Task: estimate the MACE-MPA-0 (machine-learned potential) result for a (100)-oriented surface of Na₂HgO₂ in I4/mmm, #139 (6.9 Å thick film).
Answer: E_surf 0.47 J/m²

Task: estimate the PET-OMAD-S (machine-learned potential) result for a (110)-oriented surface of KHg₂ in Imma, #74 (8.6 Å thick film).
Answer: E_surf 0.31 J/m²

Task: estimate the PBEsol result for a (100)-oriented surface of Ti₂GaSeS₂ in C2, #5 (10.6 Å thick film).
Answer: E_surf 0.49 J/m²

Task: estimate the MACE-MPA-0 (machine-learned potential) result for a (101̄0)-oriented surface of wurtzite magnesium sulphide in P6₃mc, #186 (7.0 Å thick film).
Answer: E_surf 0.50 J/m²

Task: estimate the MACE-MPA-0 (machine-learned potential) result for a (100)-oriented surface of GaAl₂N₂As in P2₁, #4 (10.3 Å thick film).
Answer: E_surf 0.64 J/m²

Task: estimate the PBEsol result for a (112̄0)-oriented surface of PtAu in P6̄m2, #187 (5.6 Å thick film).
Answer: E_surf 1.73 J/m²

Task: estimate the r2SCAN result for a (101̄0)-oriented surface of hcp palladium in P6₃/mmc, #194 (14.4 Å thick film).
Answer: E_surf 1.53 J/m²
In experiments on Pd (fcc, Fm-3m), the mean surface energy is 2.1 J/m².

Task: estimate the revPBE result for a (001)-oriented surface of A15 tantalum metal (5.9 Å thick film) (remark: doubtful: it includes the strain energy of another functional's geometry).
Answer: E_surf 2.62 J/m²
Experimentally, Ta (Im-3m) has a mean surface energy of 2.5 J/m² (at the melting point).

Task: estimate the PBE result for a (112̄0)-oriented surface of hexagonal indium(III) nitride (7.2 Å thick film).
Answer: E_surf 1.25 J/m²

Task: estimate the RPBE result for a (001)-oriented surface of ordered Ge₀.₅Si₀.₅O₂ in P2₁/c, #14 (7.1 Å thick film) (remark: doubtful: it includes the strain energy of another functional's geometry).
Answer: E_surf 0.98 J/m²

Task: estimate the PBEsol+D3(BJ) result for the (11-20) surface of MgZnSe2 in P3m1 (8.3 Å film) (remark: doubtful: it includes the strain energy of another functional's geometry).
Answer: E_surf 0.59 J/m²

Task: estimate the rev-vdW-DF2 result for a (110)-oriented surface of Cs₂PdPt₂Se₄ in Fmmm, #69 (5.7 Å thick film) (remark: doubtful: it includes the strain energy of another functional's geometry).
Answer: E_surf 0.77 J/m²

Q: What does PET-OMat-S (machine-learned potential) give for the (010) surface of SnGe3Se2Te2 in Cm (10.3 Å film)?
A: The E_surf is 0.29 J/m².

Q: What does WC give for a (0001)-oriented surface of aluminium sulphide (Al₂S₃) in R3̄c, #167 (10.9 Å thick film) (remark: doubtful: it includes the strain energy of another functional's geometry)?
A: The E_surf is 0.25 J/m².

Task: estimate the PBEsol result for a (001)-oriented surface of rock-salt lutetium monobismuthide in Fm3̄m, #225 (12.3 Å thick film).
Answer: E_surf 0.58 J/m²

Q: What does PBEsol give for a (010)-oriented surface of MgSb₂ in P2₁/m, #11 (6.1 Å thick film)?
A: The E_surf is 0.51 J/m².